Simulation summary

formula  system  functional  remark  result
WS2  W PKA, 2H, bonded to 6 S, 150 atoms at 0 K, r2SCAN+rVV10 lattice, kick [-1 0.52 0.48 0.11], 36° off bond, 0.9 Å impact parameter with the W atom 3.0 Å ahead, one run after a 35.7 eV kick  PBEsol on r²SCAN geometries  not checked against measurements; run without spin, though a magnetic state lies lower  total formation energy of the relaxed residual defects 8.10 eV
α-cristobalite SiO2(101) with 2.4 OSiMe3 and 2.4 OH per nm²  one impact of a neutral 25 eV Ar atom, incident along the normal, aimed at a point 0.1 Å from the highest Si atom, on a line that passes 0.87 Å from H 2.2 Å above the top and 1.28 Å from C 1.2 Å above the top, slab at 0 K  PBEsol on r²SCAN geometries  not checked against measurements; a longer run might end differently; one trajectory, not a mean  reaction energy for initial slab + free projectile → relaxed slab + outgoing species at rest 4.39 eV
α-AlF3(01-12) (CN = 5 site)  ligand transfer F* + HI → I* + HF, which hands I to a top Al atom (originally bonded to 5 F), 1.92 nm² surface cell  RPBE//r²SCAN+rVV10  not checked against measurements  adsorption energy before reaction (negative if bound) -0.12 eV; reaction energy from the separated reactants to the separated products 0.76 eV
H abstraction from adsorbed HMe-amd, leaving Me-amd* and H*, on the (110) surface of Co/Si-terminated CoSi2  HMe-amd: N,N'-dimethylacetamidine, Me-amd: N,N'-dimethylacetamidinate  harmonic transition-state theory on rev-vdW-DF2  this method missed its lab check on barriers  log10 k_fwd (s⁻¹) at 200 °C 7.3; log10 k_fwd (s⁻¹) at 300 °C 8.5; log10 k_fwd (s⁻¹) at 400 °C 9.3; base-10 logarithm of the per-site reverse rate constant in s⁻¹ at 300 °C and unit coverages 4.6; common logarithm of the reaction probability per molecule striking the surface from the gas at 300 °C 0.0